DFT results

Within B2GP-PLYP-D3(BJ)//ωB97X-D3(BJ), the gas-phase dissociative ionization e⁻ + Si(nBu)Cl3 → SiCl3⁺ + nBu + 2 e⁻ (remark: not checked against measurements) is found to have a 0 K thermochemical limit for the reaction of 11.70 eV.
the gas-phase dissociative ionization e⁻ + WO2(OMe) → WO(OMe)⁺ + O + 2 e⁻ was studied in ωB97M-V//ωB97X-D3(BJ) (remark: not checked against measurements; a ground state's spin is unsure), where its 0 K thermochemical limit for the reaction equals 14.88 eV.
Within CCSD(T)//ωB97X-D3(BJ), the gas-phase EI fragmentation pathway InOCl + e⁻ → InCl + O⁺ + 2e⁻ (remark: not checked against measurements) is found to have a 0 K thermochemical limit for the reaction of 15.74 eV.
the gas-phase dissociative electron attachment e⁻ + BH2(NEt2) → BH(NEt2)⁻ + H was studied in r²SCAN-D4//ωB97X-D3(BJ) (remark: not checked against measurements), where its 0 K thermochemical limit for the reaction equals 4.52 eV.
Within r²SCAN-D4//ωB97X-D3(BJ), the gas-phase dissociative electron attachment e⁻ + GaH2Br → GaHBr⁻ + H (remark: not checked against measurements) is found to have a 0 K thermochemical limit for the reaction of 1.23 eV.
Within CCSD(T)//ωB97X-D3(BJ), the gas-phase dissociative electron attachment e⁻ + Te(tBu)F → TeF⁻ + tBu (remark: not checked against measurements) is found to have a 0 K thermochemical limit for the reaction of 0.04 eV.
Within CCSD(T)//ωB97X-D3(BJ), the gas-phase electron-impact dissociative ionization e + SbFBr2 → SbFBr⁺ + Br + 2e (remark: not checked against measurements) is found to have a 0 K thermochemical limit for the reaction of 11.14 eV.
Within CCSD(T)//ωB97X-D3(BJ), the gas-phase dissociative electron attachment e⁻ + SiMe2Br2 → SiMeBr2⁻ + CH3 (remark: not checked against measurements) is found to have a 0 K thermochemical limit for the reaction of 1.46 eV.
the gas-phase dissociative ionization e⁻ + Mo(NtBu)H → MoH⁺ + NtBu + 2 e⁻ was studied in r²SCAN-D4//ωB97X-D3(BJ) (remark: not checked against measurements), where its 0 K thermochemical limit for the reaction equals 11.85 eV.
Within ωB97M-V//ωB97X-D3(BJ), electron-impact dissociative attachment of HfCl3(O2CH) gas forming HfCl2(O2CH) and Cl⁻ (remark: not checked against measurements) is found to have a 0 K thermochemical limit for the reaction of 1.59 eV.
Within CCSD(T)//ωB97X-D3(BJ), the gas-phase dissociative ionization e⁻ + AlH(iBu) → AlH⁺ + iBu + 2 e⁻ (remark: not checked against measurements) is found to have a 0 K thermochemical limit for the reaction of 10.05 eV.
Within PBE0-D3(BJ)//ωB97X-D3(BJ), the gas-phase dissociative ionization e⁻ + MoCp2Me → MoCp2 + CH3⁺ + 2 e⁻ (remark: not checked against measurements) is found to have a 0 K thermochemical limit for the reaction of 11.72 eV.
the gas-phase dissociative ionization e⁻ + Sb(vinyl)Cl2 → Sb(vinyl)Cl⁺ + Cl + 2 e⁻ was studied in PBE0-D3(BJ)//ωB97X-D3(BJ) (remark: not checked against measurements), where its 0 K thermochemical limit for the reaction equals 11.11 eV.
Within CCSD(T)//ωB97X-D3(BJ), the gas-phase ion-pair formation e⁻ + nPr → C2H5⁺ + CH2⁻ + e⁻ (parent molecule: propyl radical) (remark: not checked against measurements) is found to have a 0 K thermochemical limit for the reaction of 11.60 eV.
Within CCSD(T)//ωB97X-D3(BJ), the gas-phase ion-pair formation e⁻ + InMe(OH2) → InMe⁻ + H2O⁺ + e⁻ (remark: not checked against measurements) is found to have a 0 K thermochemical limit for the reaction of 12.61 eV.
Within r²SCAN-D4//ωB97X-D3(BJ), the gas-phase dissociative ionization e⁻ + GaBr3(NHMe2) → GaBr2(NHMe2)⁺ + Br + 2 e⁻ (remark: not checked against measurements) is found to have a 0 K thermochemical limit for the reaction of 10.19 eV.
Within r²SCAN-D4//ωB97X-D3(BJ), the gas-phase dissociative ionization e⁻ + YCl3(OMe2) → YCl2(OMe2)⁺ + Cl + 2 e⁻ (remark: not checked against measurements) is found to have a 0 K thermochemical limit for the reaction of 11.03 eV.
electron-impact dissociative attachment of Ta(GeH3)Cl4 gas forming Ta(GeH3)Cl3 and Cl⁻ was studied in B2GP-PLYP-D3(BJ)//ωB97X-D3(BJ) (remark: not checked against measurements), where its 0 K thermochemical limit for the reaction equals 0.46 eV.
the gas-phase dissociative ionization e⁻ + GeMe3(OiPr) → GeMe3⁺ + OiPr + 2 e⁻ was studied in PBE0-D3(BJ)//ωB97X-D3(BJ) (remark: not checked against measurements), where its 0 K thermochemical limit for the reaction equals 10.13 eV.
the gas-phase dissociative ionization e⁻ + dmap → (CH3)2NCH2CHCH3⁺ (rearranged) + O + 2 e⁻ (parent molecule: 1-dimethylamino-2-propoxyl radical) was studied in r²SCAN-D4//ωB97X-D3(BJ) (remark: not checked against measurements), where its 0 K thermochemical limit for the reaction equals 9.17 eV.
the S⁺ + Pd + 2e⁻ channel in the electron ionization of gas-phase PdS was studied in r²SCAN-D4//ωB97X-D3(BJ) (remark: not checked against measurements), where its 0 K thermochemical limit for the reaction equals 13.70 eV.
Within B2GP-PLYP-D3(BJ)//ωB97X-D3(BJ), the gas-phase electron-impact dissociative ionization e + SiH2 → SiH⁺ + H + 2e (remark: not checked against measurements) is found to have a 0 K thermochemical limit for the reaction of 11.01 eV.
Within ωB97M-V//ωB97X-D3(BJ), the gas-phase dissociative electron attachment e⁻ + MoCl4(NMe2) → MoCl3(NMe2) + Cl⁻ (remark: not checked against measurements) is found to have a 0 K thermochemical limit for the reaction of -1.41 eV.
the gas-phase ion-pair formation e⁻ + c-C4HF7 → C4HF6⁺ (SMILES F[C]1C(F)C(F)(F)C1(F)F) + F⁻ + e⁻ (parent molecule: heptafluorocyclobutane) was studied in PBE0-D3(BJ)//ωB97X-D3(BJ) (remark: not checked against measurements), where its 0 K thermochemical limit for the reaction equals 11.04 eV.